According to GGA-PBEsol, a film with its surfaces parallel to the (110) planes of TiTaMoIr (about 9 Å thick, with Ni for the outermost Ir) has a workfunction of 4.54 eV. According to GGA-PBEsol, the (0001) facet of Ir$_{2}$In$_{3}$ [#164] (5.5 Å film) has a surface energy per unit area of 1.18 J/m². According to GGA-PBEsol, the (010) facet of Mg$_{2}$HgS$_{3}$ [#43] (12.1 Å film) has a surface energy per unit area of 0.45 J/m². According to HSE, the (001) facet of Ba$_{4}$In$_{2}$O [#141] (7.6 Å film) has a workfunction of 2.48 eV. According to r²SCAN, C$_{B}$ (5-fold site) in Sr$_{3}$Rh$_{8}$B$_{6}$ [#69] (1 in 12) has a density of states within about 0.4 eV of the Fermi energy of 0.249 states/eV per atom. According to HSE12s, Zr2VCo3 [R-3m] has a calculated bandgap of 0.00 eV. According to r²SCAN, the (11-20) facet of ordered Ga$_{0.2}$Al$_{0.8}$P$_{0.4}$As$_{0.6}$ [#160] (7.9 Å film) has a surface energy per unit area of 0.87 J/m². At the GGA-PBEsol level, P$_{O}$ (next to 3 Ca and 3 Mg) in Ca$_{2}$MgO$_{3}$ [#164] (1 in 12) shows a substitutional energy of 7.40 eV. At the r²SCAN+SOC level, W$_{Mo}$ (8-fold site) in Nb$_{4}$Mo$_{3}$Ru$_{7}$ [#10] (1 in 6) shows a density of states within about 0.4 eV of the Fermi energy of 0.614 states/eV per atom. According to r²SCAN, MgPd2Cu [P4/mmm] has an a-axis lattice constant of 4.244 Å and a cell length c of 3.153 Å. At the DFT-LDA level, neutral vanadium on the Ti site in Ti$_{2}$VC [#194] (32-atom cell) (remark: doubtful: the cells may differ in a second way, such as a distortion that only some of them made, so their differences needn't come from the stated change) shows a density of states within about 0.4 eV of the Fermi energy of 1.052 states/eV per atom. At the r²SCAN+D3(BJ) level, a two-dimensional (2D) nanosheet of VPtSe3Te [Pm] (1 layer) shows a density of states within about 0.2 eV of the Fermi energy of 0.063 states/eV per atom, a near-E$_{F}$ spin polarization of 1.46 % and a maximum site-projected spin moment of 1.292 μB. According to v2-sregTM, V$_{Te}^{0}$ in La$_{4}$PoTe$_{3}$ [#221] (32-atom cell) has a density of states within about 0.4 eV of the Fermi energy of 0.746 states/eV per atom. According to r²SCAN, Sn3Si3CGe5 [Cm] has a density of states within about 0.4 eV of the Fermi energy of 0.039 states/eV per atom. At the PBEsol+D3(BJ) level, the (100) facet of BaH$_{2}$TeO$_{2}$F$_{4}$ [#31] (4.1 Å film) shows an electron affinity (EA) of 1.74 eV. According to SevenNet-0+D3(BJ) (machine-learned potential), S$_{O}$ (site 1 of 3) in keatite (SiO$_{2}$) [#96] (1 in 24) has a substitutional energy of 3.85 eV.